First-principles data

Calculations on W3Ta5 (P4/mmm) (uniaxial strain ∥ [001]: -1.6%) with r2SCAN yield a mean transverse strain ε_trans of 0.598 %.
With PET-MAD-S 1.6 (machine-learned potential), we obtain for NbTa2Ti3Ge4 (Amm2) ((001)-plane biaxial strain: +1%) a V/N of 16.3 Å^3/atom.
With SCAN+rVV10, we obtain for Ga4SeS3 (C2/m) (C2/m order with 50% unlike pairs) a calculated Eg of 1.79 eV.
Calculations on Zn5Hg3S7Se (P3m1) with PBEsol yield a V/N of 21.8 Å^3/atom.
Calculations on Pb2CdHgSe4 (I-42m) with PET-OMAD-S (machine-learned potential) yield a lowest zone-centre optic mode frequency (negative when imaginary) of 25.11 cm-1.
Experimentally, ZrS2 (1T, P-3m1) has a band gap of 1.68 eV. Calculations on ZrS2 (R-3m) with HSE06 yield a calculated Eg of 1.63 eV.
With MS0, we obtain for Zn6AuMn (P4/mmm) (FM) a net spin moment of 0.43 μB per atom.
Calculations on Cu7Fe (I4/mmm) (constrained to the FePd7 lattice) with PBEsol yield a net spin moment of 0.40 μB per atom.